Computed values

With r2SCAN, we obtain for Sc₈CoAu₂ [C2/m] a volume of 20.9 Å³ per atom.
Calculations on MgIr₃Al₂ [Cmmm] with r2SCAN yield a volume of 13.7 Å³ per atom.
Calculations on Sc3NS2 [P-3m1] with r2SCAN yield a volume of 15.4 Å³ per atom.
With r2SCAN, we obtain for GdNi₂GeSi [I4mm] a volume of 15.5 Å³ per atom.
With r2SCAN+rVV10, we obtain for NpBr6Cl [C2/m] a volume of 38.2 Å³ per atom.
With r2SCAN, we obtain for Ag₂GaSn [P4/mmm] a volume of 19.4 Å³ per atom.
Calculations on LaPd2AlSn [P4/nmm] with r2SCAN yield a volume of 21.2 Å³ per atom.
Calculations on Hg₂Co₂SF₆ pyrochlore with r2SCAN+U yield a volume of 14.4 Å³ per atom.
Calculations on Ti3Fe2Cu [P4/mmm] with r2SCAN yield a volume of 13.7 Å³ per atom.
Calculations on Mg3Rh3Ge [R-3m] with r2SCAN yield a volume of 16.0 Å³ per atom.
With r2SCAN+rVV10, we obtain for C₁₃H₁₃AgN₄O₃S [P1̄] a volume of 9.8 Å³ per atom.
Calculations on Ca₃Au₈Ge₃ [C2/m] with r2SCAN yield a volume of 20.3 Å³ per atom.